{"compound": "the gas-phase oxidative addition Rh(C2H4)Cp + CH4 → RhH(C2H4)(CH3)Cp", "method": "ωB97M-V//ωB97X-D3(BJ)", "remark": "this method missed its lab check on activation energies", "298 K activation enthalpy for the singlet channel measured from the separated-reactant asymptote [kJ/mol]": 0.5}
{"compound": "gas-phase reaction ZnCl(NHiPr) → ZnCl(NH2) + propene", "method": "CCSD(T)//PBE0-D3(BJ)", "remark": "not checked against measurements", "single-step barrier height in enthalpy at 298 K [kJ/mol]": 273.4}
{"compound": "the gas-phase ligand exchange WF6 + Zn(C2H5)2 → W(C2H5)F5 + Zn(C2H5)F", "method": "ωB97M-V//ωB97X-D3(BJ)", "remark": "not checked against measurements", "298 K activation enthalpy for the singlet channel measured from the separated-reactant asymptote [kJ/mol]": 58.3}
{"compound": "gas-phase addition pathway from MoOCl4 + SiH2Cl2 to Mo(SiH2ClO)Cl5", "method": "r2SCAN-D4//ωB97X-D3(BJ)", "remark": "not checked against measurements", "298 K activation enthalpy for the singlet channel measured from the separated-reactant asymptote [kJ/mol]": 90.6}
{"compound": "gas-phase reaction Ta((CH3)3CN)(N(CH3)2)3 → Ta((CH3)3CN)(CH3NCH2)(N(CH3)2) + HN(CH3)2", "method": "CCSD(T)//PBE0-D3(BJ)", "remark": "the same calculation in ωB97M-V missed its lab check on main-group barriers; the saddle lies below the separated products", "activation enthalpy of an individual reaction step at 298 K [kJ/mol]": 159.4}
{"compound": "gas-phase oxidative addition Ir(hfac)(CO)2 + H2 → IrH2(hfac)(CO)2", "system": "hfac: hexafluoroacetylacetonate", "method": "PW6B95-D3(BJ)//ωB97X-D3(BJ)", "remark": "the same calculation in ωB97M-V missed its lab check on activation energies", "298 K activation enthalpy for the singlet channel measured from the separated-reactant asymptote [kJ/mol]": 98.0}
{"compound": "gas-phase reaction CH3CH(CH3)NH2 → CH3CHCH2 + NH3", "method": "RPBE//PBE0-D3(BJ)", "remark": "the same calculation in ωB97M-V missed its lab check on main-group barriers", "activation enthalpy of an individual reaction step at 298 K [kJ/mol]": 261.1}
{"compound": "the gas-phase reaction NiHI → Ni + HI", "method": "ωB97M-V//PBE0-D3(BJ)", "remark": "not checked against measurements; the saddle lies below the separated products", "single-step barrier height in enthalpy at 298 K [kJ/mol]": 167.8, "Δ‡G (one step, 298 K, 1 bar) [kJ/mol]": 170, "Δ‡G (one step, 500 K, 1 bar) [kJ/mol]": 172, "Δ‡G (one step, 700 K, 1 bar) [kJ/mol]": 174}
{"compound": "gas-phase reaction GaMe2(OEt) → GaMe2(OH) + C2H4", "method": "ωB97M(2)//PBE0-D3(BJ)", "remark": "not checked against measurements", "single-step barrier height in enthalpy at 298 K [kJ/mol]": 262.9}
{"compound": "gas-phase reaction Hf(MeCp)2(CH3)2 + cyclo[NHSiH2NHSiH2] → Hf(cyclo[NSiH2NHSiH2])(MeCp)(CH3)2 + MeCpH", "system": "second reactant: a molecular model of a silazane ring of two Si; surface modeled: silicon nitride; MeCpH: 1-methylcyclopentadiene", "method": "ωB97M-V//ωB97X-D3(BJ)", "remark": "not checked against measurements; a structure keeps a stray imaginary mode", "298 K activation enthalpy for the singlet channel measured from the separated-reactant asymptote [kJ/mol]": 122.5}
{"compound": "gas-phase reaction Ge(NEtMe)4 + H2O → Ge(NEtMe)3(OH) + HNEtMe", "method": "ωB97M-V//PBE0-D3(BJ)", "remark": "not checked against measurements; the barrier from the reactants' complex may be much higher", "one-step activation enthalpy at 298 K relative to the separated reactants [kJ/mol]": 73.0, "Δ‡G (one step, 298 K, 1 bar, from separated reactants) [kJ/mol]": 118, "Δ‡G (one step, 500 K, 1 bar, from separated reactants) [kJ/mol]": 149, "Δ‡G (one step, 700 K, 1 bar, from separated reactants) [kJ/mol]": 180}
{"compound": "gas-phase reaction YCp3 + HF → YCp2F + CpH", "method": "CCSD(T)//PBE0-D3(BJ)", "remark": "not checked against measurements; the reactants first form a complex; the barrier from the reactants' complex may be much higher", "one-step activation enthalpy at 298 K relative to the separated reactants [kJ/mol]": -18.1}
{"compound": "gas-phase reaction BCl2(NHiPr) → BCl2(NH2) + propene", "method": "ωB97M(2)//PBE0-D3(BJ)", "remark": "not checked against measurements", "single-step barrier height in enthalpy at 298 K [kJ/mol]": 329.7}
{"compound": "the gas-phase reaction W(NEt2)5 → W(NHEt)(NEt2)4 + C2H4", "method": "r2SCAN-D4//PBE0-D3(BJ)", "remark": "not checked against measurements", "single-step barrier height in enthalpy at 298 K [kJ/mol]": 257.4}
{"compound": "gas-phase reaction Ta(NtBu)(NEt2)3 + H2O → Ta(NtBu)(NEt2)2(OH) + HNEt2", "method": "PBE0-D3(BJ)", "remark": "not checked against measurements; the reactants first form a complex; the barrier from the reactants' complex may be much higher", "one-step activation enthalpy at 298 K relative to the separated reactants [kJ/mol]": -10.4, "entropy change from separated reactants to the transition state of one step (298 K, 1 bar) [J/(mol K)]": -175}
{"compound": "the gas-phase reaction cyclo[C(CH(CH3)2)CH2CH2CH(CH3)CH2CH] → cyclo[C(CH(CH3)2)CHCH2CH(CH3)CHCH] + H2", "method": "r2SCAN-D4//PBE0-D3(BJ)", "remark": "the same calculation in ωB97M-V missed its lab check on main-group barriers", "activation enthalpy of an individual reaction step at 298 K [kJ/mol]": 232.4}